According to TPSS, HfSi₄C₅ (R3m) (remark: doubtful) has a directionally averaged hole effective mass (harmonic mean) of 1.375 m_e.
At the SCAN level, L12 VPd₃ (remark: not the ground state) shows an enthalpy of formation of -0.30 eV/atom.
According to r²SCAN, titanium orthosilicate (P3̄m1) (at 8 gigapascals) has a mean atomic volume of 19.0 Å³ per atom.
According to GGA-PBEsol, Eu₂SnTiO₆ (P4/mmm) has a mean atomic volume of 12.5 Å³ per atom.
At the PBE+D3(BJ) level, TiPb₂S₆ (P3̄m1) ((0001) biaxial strain, ε = -1.5%) shows a mean atomic volume of 21.6 Å³ per atom.
At the GGA-PBE level, Li₄MoFe₃P₄ (Amm2) ((100) biaxial strain, ε = -2%) shows a magnetization M of 0.25 μB per atom.
At the GGA-PBEsol level, AlBNP (P-6m2) shows a calculated energy gap of 0.55 eV.
According to GGA-PBE, Ga2Al3P2As3 (Cm) (+3.6% biaxial strain in the (001) plane, other dimensions held) has a mean NN distance of 2.473 Å, a d_min(P–first shell) of 2.441 Å and a maximum distance from P to its first-shell neighbors of 2.474 Å.